First-principles data

compound & symmetry & theory & remark & highest zone-center phonon [cm⁻¹] \\
\hline
tetragonal Ru$_3$PtNiAl$_5$ & P4mm & PBEsol & without LO-TO splitting & 379 \\
orthorhombic Ti$_2$In$_3$ & Fdd2 & PET-OMat-S (machine-learned potential) & without LO-TO splitting & 222 \\
cubic KHgCl$_3$ & Pm$\bar{3}$m & HSE06 & without LO-TO splitting & 221 \\
orthorhombic CaRhS$_3$ & Cmcm & SevenNet-l3i5 (machine-learned potential) & doubtful: it relaxed to a cell whose proportions differ from the given one's by over 8%; without LO-TO splitting & 339 \\
trigonal SrHg$_5$P$_4$ & P$\bar{3}$m1 & MACE-MPA-0 (machine-learned potential) & without LO-TO splitting & 214 \\
monoclinic PdTa$_2$Ge$_2$ & C2/m & MACE-MPA-0 (machine-learned potential) & without LO-TO splitting & 252 \\
hexagonal TaNbC$_2$ & P$\bar{6}$m2 & optB88-vdW & without LO-TO splitting & 730 \\
tetragonal Sc$_2$AgCu$_2$ & I4/mmm & PET-MAD-S 1.6 (machine-learned potential) & without LO-TO splitting & 235 \\